Task: estimate the r2SCAN result for lead hexafluorosilicate (PbSiF$_{6}$) (Fm-3m).
Answer: density 4.06 g/cm³ and cohesive energy 4.70 eV/atom

Q: What does HSE06+D3 give for CdLa$_{2}$Se$_{4}$ (I-42d)?
A: The calculated band gap is 2.05 eV.

Task: estimate the r2SCAN+U result for NbCrF$_{6}$ (I4/m).
Answer: largest atomic moment 3.14 μB, magnetisation 0.45 T and lead of parallel spins over the best other order 2 meV per magnetic atom

Task: estimate the r2SCAN result for Ru$_{4}$ThSb$_{12}$ (Im-3).
Answer: volume 23.8 Å³/atom

Task: estimate the r2SCAN result for BeCo$_{2}$Si (Fm-3m).
Answer: density 6.85 g/cm³, energy above competing phases -70 meV/atom, cohesive energy 4.98 eV/atom and states at Fermi level 0.28 per eV per atom

Q: What does r2SCAN+rVV10 give for EuNaPO$_{4}$ (P3m1)?
A: The calculated band gap is 0.74 eV.

Q: What does r2SCAN give for GaPtSr (Pnma)?
A: The density is 8.92 g/cm³, the cohesive energy is 4.31 eV/atom and the states at Fermi level is 0.77 per eV per atom.

Q: What does r2SCAN give for LiMnC (F-43m)?
A: The formation energy is 0.18 eV/atom.

Q: What does PBEsol+DMFT at 600 K, paramagnetic give for TiMnLiI$_{6}$ (P312) (double counting: following, kelvin: 600)?
A: The gap of the paramagnet by DMFT is 0.3 eV, the paramagnet's largest lasting local moment along one axis by DMFT is 4.8 μB and the largest instantaneous local moment along one axis by DMFT is 4.85 μB.

Task: estimate the r2SCAN+rVV10 result for MnFeGe (P-3m1).
Answer: volume 12.9 Å³/atom

Q: What does r2SCAN+U give for CrVMo2O6 (R3)?
A: The calculated band gap is 1.49 eV.

Q: What does r2SCAN+rVV10 give for CaNa$_{2}$Sb$_{2}$ (P4/mbm)?
A: The density is 3.55 g/cm³ and the cohesive energy is 2.63 eV/atom.